DFT results

formula & system & method & remark & effective migration barrier over 10 Å, measured from the lowest site [eV] \\
\hline
single added Al atom in borophosphosilicate glass of composition B:P:Si = 3:2:14 & in charge state +1, mean value across supercells & r2SCAN meta-GGA & not checked against measurements; the glass is a bond-switching model & 4.89 \\
Rh interstitial in a-Si3N4 & in charge state +1, mean value across supercells & DD-PBE0 on r²SCAN geometries & not checked against measurements; a learned potential made the glass; the guest binds to a flaw of the glass in some cells; an electronic state is unsure; a lower path may be missing & 3.79 \\
Y interstitial in a-Al2O3 & in charge state +3, mean value across supercells & HSE06 on r²SCAN geometries & not checked against measurements; a learned potential made the glass; a lower path may be missing & 4.90 \\
interstitial Al in organosilicate glass (SiCOH) where methyl groups number one-third of the Si atoms & in charge state 0, mean value across supercells & r2SCAN meta-GGA & not checked against measurements; the glass is a bond-switching model; a lower path may be missing & 2.30 \\